Simulation summary

1. amorphous SiO2 with 4.1 OH per nm², carrying the product of Ru(chd)(CO)3 → Ru(chd)(CO)2* + CO, reaction Ru(chd)(CO)2* + H2 → Ru(chd)(CO)(H2)* + CO (with the co-reactant's H-H bond parted), 1.45 nm² cell: rev-vdW-DF2//r2SCAN+rVV10 (remark: not checked against measurements; one patch of a glass that a learned potential made; the precursor's own reaction is doubtful; the slab has a lower form) reaction energy to the adsorbed products, relative to the separated reactants 1.22 eV, ΔE_rxn (separated reactants → separated products) 1.32 eV, desorption energy E_des of the gas-phase product 0.10 eV
2. Mo(110) clean surface, reaction WF6 → WF5* + F* (dissociative adsorption), surface supercell of 1.12 nm²: r2SCAN+rVV10 (remark: not checked against measurements) reaction energy for the lowest-energy site found, from separated reactants to product -3.77 eV
3. clean Ru(0001) surface, reaction RuO4 → RuO3* + O* at a full inhibitor layer of CF3COOH (bound by CF3COOH → C2O2F3* + ½ H2; 6.3 per nm²), supercell area of 1.57 nm²: rev-vdW-DF2//r2SCAN+rVV10 (remark: not checked against measurements; the inhibitors move aside, over an unknown barrier) reaction energy to the adsorbed products, relative to the separated reactants -2.03 eV
4. C2H2* → 2 CH* on the Si-terminated IrSi(011) surface (b < a < c): optB88-vdW//rev-vdW-DF2 (remark: not checked against measurements) energy of reaction with all species adsorbed separately 1.47 eV
5. the reaction CH3CH2CH2CH3* → CH3CH2CH2CH2* + H* on Rh(211): RPBE//rev-vdW-DF2 (remark: not checked against measurements) energy of reaction with all species adsorbed separately -0.07 eV
6. the reaction CH2C* → CH2* + C* on Mo/N-terminated β-Mo2N(001): RPBE//rev-vdW-DF2 (remark: not checked against measurements) energy of reaction with all species adsorbed separately 0.02 eV
7. amorphous Al2O3 film surface with an areal OH density of 7.2/nm², reaction O-H* + Ru(EtCp)2 → O-Ru(EtCp)* + EtCpH (Ru(EtCp)2 = bis(ethylcyclopentadienyl)ruthenium), supercell area of 1.11 nm²: optB88-vdW//r2SCAN+rVV10 (remark: not checked against measurements; one patch of a glass that a learned potential made; the slab has a lower form) reaction energy to the adsorbed products, relative to the separated reactants 0.00 eV, ΔE_rxn (separated reactants → separated products) 1.25 eV, desorption energy E_des of the gas-phase product 1.24 eV
8. (2×1)-reconstructed Si(100) carrying one F on every dimer atom, etch step (*Ge)2(*SiF)SiF + F2(g) → (*Ge)2SiF2 + *SiF2 (F2 breaking the Si-Si dimer bond; Ge in place of two of the site's Si neighbours), cell area 1.18 nm²: r2SCAN+rVV10 (remark: not checked against measurements) energy change from the separated reactants to the product -8.57 eV